RPBE gives Mo diffusion along the (112̄1)[11̄00] symmetric tilt grain boundary in hcp Ru (remark: the same calculation in r2SCAN missed its lab check) an activation energy Q for diffusion parallel to [11̄00], incl. any defect formation of 3.04 eV, an activation energy Q for diffusion parallel to [112̄6̄], incl. any defect formation of 3.04 eV, a change in diffusion activation energy from bulk to boundary (direction of lowest activation energy) of -1.86 eV and a ΔQ + E_seg for the direction of lowest activation energy, with ΔQ = Q_gb − Q_bulk of -2.01 eV.
RPBE predicts that O diffusion along the Σ11 (113)[1-10] symmetric tilt grain boundary in bcc Mo (remark: the same calculation in r2SCAN missed its lab check) has an activation energy Q for diffusion parallel to [11̄0], incl. any defect formation of 0.57 eV and an activation energy Q for diffusion parallel to [332̄], incl. any defect formation of 2.57 eV.
RPBE predicts that C interface diffusion at the Cu(111) ∥ Ru(0001) CSL interface (commensurate 13:12 supercell, rotated 16.1°, with Ru strained -2.7%/-2.7%) (remark: the same calculation in r2SCAN missed its lab check; an idealized interface; metastable, as the host can rebuild around the defect) has an activation energy Q for diffusion parallel to [1̄01], incl. any defect formation of 1.01 eV, an activation energy Q for diffusion parallel to [12̄1], incl. any defect formation of 1.01 eV, a change in diffusion activation energy from bulk to boundary (direction of lowest activation energy) of -0.05 eV and a ΔQ + E_seg for the direction of lowest activation energy, with ΔQ = Q_gb − Q_bulk of -2.08 eV.
GGA-PBEsol gives Al diffusion along the Σ3(111)[11̄0] symmetric tilt GB in fcc Rh (remark: the same calculation in r2SCAN missed its lab check) an activation energy Q for diffusion parallel to [11̄0], incl. any defect formation of 3.61 eV, an activation energy Q for diffusion parallel to [112̄], incl. any defect formation of 3.61 eV, a change in diffusion activation energy from bulk to boundary (direction of lowest activation energy) of -0.20 eV and a ΔQ + E_seg for the direction of lowest activation energy, with ΔQ = Q_gb − Q_bulk of -0.27 eV.
r²SCAN predicts that molybdenum diffusing through bulk iridium (remark: this method missed its lab check) has an E_a (diffusion, incl. any defect formation) of 4.63 eV.
r²SCAN gives diffusion of oxygen atoms along the Σ9 coincidence-site-lattice symmetric tilt boundary (221)[11̄0] in fcc silver (remark: this method missed its lab check) an activation energy Q for diffusion parallel to [11̄0], incl. any defect formation of 0.17 eV, an activation energy Q for diffusion parallel to [114̄], incl. any defect formation of 0.90 eV, a change in diffusion activation energy from bulk to boundary (direction of lowest activation energy) of -0.30 eV and a ΔQ + E_seg for the direction of lowest activation energy, with ΔQ = Q_gb − Q_bulk of -0.96 eV.
GGA-PBEsol gives Ga diffusion along the Σ5 (210)[001] symmetric tilt grain boundary in fcc Cu (remark: the same calculation in r2SCAN missed its lab check) an activation energy Q for diffusion parallel to [001], incl. any defect formation of 0.81 eV and an activation energy Q for diffusion parallel to [12̄0], incl. any defect formation of 0.81 eV.
r²SCAN gives Ti diffusion along the coincidence interface of Ru(0001) with Al-terminated α-Al2O3(0001) (matched at 3:1 surface cells, rotated by 30°, Al2O3 strained by -1.6% and -1.6%) (remark: this method missed its lab check; an idealized interface; the cell's two interfaces act on each other across the thin layer) an activation energy Q for diffusion parallel to [21̄1̄0], incl. any defect formation of 3.17 eV, an activation energy Q for diffusion parallel to [011̄0], incl. any defect formation of 3.17 eV, a change in diffusion activation energy from bulk to boundary (direction of lowest activation energy) of -1.89 eV and a ΔQ + E_seg for the direction of lowest activation energy, with ΔQ = Q_gb − Q_bulk of -3.25 eV.
RPBE gives O diffusion along the coincidence interface of Mo(110) with Ru(0001) (matched at 15:16 surface cells, rotated by 24.7°, Ru strained by 3% and 0.9%) (remark: the same calculation in r2SCAN missed its lab check; an idealized interface) an activation energy Q for diffusion parallel to [1̄11], incl. any defect formation of 0.79 eV and an activation energy Q for diffusion parallel to [11̄2], incl. any defect formation of 0.79 eV.
GGA-PBEsol gives Si diffusion along the Σ3 (112)[1-10] symmetric tilt grain boundary in fcc Al (remark: the same calculation in r2SCAN missed its lab check) an activation energy Q for diffusion parallel to [11̄0], incl. any defect formation of 0.75 eV, an activation energy Q for diffusion parallel to [111̄], incl. any defect formation of 1.15 eV, a change in diffusion activation energy from bulk to boundary (direction of lowest activation energy) of -0.53 eV and a ΔQ + E_seg for the direction of lowest activation energy, with ΔQ = Q_gb − Q_bulk of -0.69 eV.
r2SCAN+rVV10 gives Al diffusion along the coincidence interface of Cu(111) with two sheets of 2H-MoS2 (lattices matched 19:12 by surface cells, in-plane rotation 6.6°, MoS₂ lattice strained to fit by -0.2% and -0.2%) (remark: the same calculation in r2SCAN missed its lab check; an idealized interface) an activation energy Q for diffusion parallel to [1̄01], incl. any defect formation of 1.65 eV, an activation energy Q for diffusion parallel to [12̄1], incl. any defect formation of 1.65 eV, a change in diffusion activation energy from bulk to boundary (direction of lowest activation energy) of -0.36 eV and a ΔQ + E_seg for the direction of lowest activation energy, with ΔQ = Q_gb − Q_bulk of -0.30 eV.
r²SCAN predicts that Au diffusion along the coincidence interface of Rh(111) with O-terminated α-quartz SiO2(0001) (matched at 13:4 surface cells, rotated by 13.9°, SiO2 strained by -1.5% and -1.5%) (remark: this method missed its lab check; an idealized interface) has an activation energy Q for diffusion parallel to [1̄01], incl. any defect formation of 2.82 eV, an activation energy Q for diffusion parallel to [12̄1], incl. any defect formation of 2.82 eV, a change in diffusion activation energy from bulk to boundary (direction of lowest activation energy) of -0.62 eV and a ΔQ + E_seg for the direction of lowest activation energy, with ΔQ = Q_gb − Q_bulk of -1.48 eV.
RPBE predicts that H diffusion along the Σ5(210)[001] STGB in fcc Au (remark: the same calculation in r2SCAN missed its lab check) has an activation energy Q for diffusion parallel to [001], incl. any defect formation of 0.19 eV, an activation energy Q for diffusion parallel to [12̄0], incl. any defect formation of 0.20 eV, a change in diffusion activation energy from bulk to boundary (direction of lowest activation energy) of 0.05 eV and a ΔQ + E_seg for the direction of lowest activation energy, with ΔQ = Q_gb − Q_bulk of -0.29 eV.
r²SCAN gives F diffusion along the Σ11 (332)[1-10] symmetric tilt grain boundary in bcc W (remark: this method missed its lab check) an activation energy Q for diffusion parallel to [11̄0], incl. any defect formation of 2.48 eV, an activation energy Q for diffusion parallel to [113̄], incl. any defect formation of 1.06 eV, a change in diffusion activation energy from bulk to boundary (direction of lowest activation energy) of 0.11 eV and a ΔQ + E_seg for the direction of lowest activation energy, with ΔQ = Q_gb − Q_bulk of -2.98 eV.
RPBE predicts that W diffusion along the coincidence interface of Mo(110) with Si-terminated 3C-SiC(111) (matched at 6:5 surface cells, rotated by 19.5°, SiC strained by 2.3% and 0.2%) (remark: the same calculation in r2SCAN missed its lab check; an idealized interface; may depend on the cell's width) has an activation energy Q for diffusion parallel to [1̄11], incl. any defect formation of 3.20 eV, an activation energy Q for diffusion parallel to [11̄2], incl. any defect formation of 3.21 eV, a change in diffusion activation energy from bulk to boundary (direction of lowest activation energy) of -1.01 eV and a ΔQ + E_seg for the direction of lowest activation energy, with ΔQ = Q_gb − Q_bulk of -1.01 eV.
GGA-PBEsol gives H diffusion along the coincidence interface of W(001) with TiN(001) (lattices matched 8:9 by surface cells, in-plane rotation 45°, TiN lattice strained to fit by -0.2% and -0.2%) (remark: the same calculation in r2SCAN missed its lab check; an idealized interface) an activation energy Q for diffusion parallel to [010], incl. any defect formation of 0.55 eV, an activation energy Q for diffusion parallel to [1̄00], incl. any defect formation of 0.55 eV, a change in diffusion activation energy from bulk to boundary (direction of lowest activation energy) of 0.34 eV and a ΔQ + E_seg for the direction of lowest activation energy, with ΔQ = Q_gb − Q_bulk of -0.84 eV.
r²SCAN gives N diffusion along the coincidence interface of Cu(111) with bcc Ta(110) (commensurate 14:10 supercell, rotated 10.2°, with Ta strained 3.1%/-2.7%) (remark: this method missed its lab check; an idealized interface; the defect probably lies lower away from the interface) an activation energy Q for diffusion parallel to [1̄01], incl. any defect formation of 1.44 eV, an activation energy Q for diffusion parallel to [12̄1], incl. any defect formation of 1.44 eV, a change in diffusion activation energy from bulk to boundary (direction of lowest activation energy) of 0.37 eV and a ΔQ + E_seg for the direction of lowest activation energy, with ΔQ = Q_gb − Q_bulk of -4.13 eV.
RPBE predicts that sulfur interfacial diffusion at the coincidence-lattice interface of Cu(111) against N-terminated WC-type TaN(0001) (lattices matched 4:3 by surface cells, in-plane rotation 30°, TaN lattice strained to fit by -0.6% and -0.6%) (remark: the same calculation in r2SCAN missed its lab check; an idealized interface) has an activation energy Q for diffusion parallel to [1̄01], incl. any defect formation of 0.64 eV, an activation energy Q for diffusion parallel to [12̄1], incl. any defect formation of 0.64 eV, a change in diffusion activation energy from bulk to boundary (direction of lowest activation energy) of -0.64 eV and a ΔQ + E_seg for the direction of lowest activation energy, with ΔQ = Q_gb − Q_bulk of -0.75 eV.
r²SCAN gives migration of magnesium in the plane of the coincidence interface between Al(111) and the Ti-terminated (111) face of TiN (lattices matched 13:12 by surface cells, in-plane rotation 16.1°, TiN lattice strained to fit by -1.7% and -1.7%) (remark: this method missed its lab check; an idealized interface) an activation energy Q for diffusion parallel to [1̄01], incl. any defect formation of 1.18 eV, an activation energy Q for diffusion parallel to [12̄1], incl. any defect formation of 1.18 eV, a change in diffusion activation energy from bulk to boundary (direction of lowest activation energy) of -0.26 eV and a ΔQ + E_seg for the direction of lowest activation energy, with ΔQ = Q_gb − Q_bulk of -0.41 eV.
RPBE predicts that Co diffusion along the coincidence interface of Ir(111) with Ti-terminated TiN(111) (matched at 16:13 surface cells, rotated by 13.9°, TiN strained by 0.8% and 0.8%) (remark: the same calculation in r2SCAN missed its lab check; an idealized interface) has an activation energy Q for diffusion parallel to [1̄01], incl. any defect formation of 3.64 eV, an activation energy Q for diffusion parallel to [12̄1], incl. any defect formation of 3.64 eV, a change in diffusion activation energy from bulk to boundary (direction of lowest activation energy) of -0.17 eV and a ΔQ + E_seg for the direction of lowest activation energy, with ΔQ = Q_gb − Q_bulk of -0.30 eV.
r²SCAN predicts that N diffusion along the coincidence interface of Ru(0001) with N-terminated wurtzite AlN(000-1) (lattices matched 4:3 by surface cells, in-plane rotation 30°, AlN lattice strained to fit by 0.5% and 0.5%) (remark: this method missed its lab check; an idealized interface) has an activation energy Q for diffusion parallel to [21̄1̄0], incl. any defect formation of 1.17 eV, an activation energy Q for diffusion parallel to [011̄0], incl. any defect formation of 1.17 eV, a change in diffusion activation energy from bulk to boundary (direction of lowest activation energy) of 0.16 eV and a ΔQ + E_seg for the direction of lowest activation energy, with ΔQ = Q_gb − Q_bulk of -0.46 eV.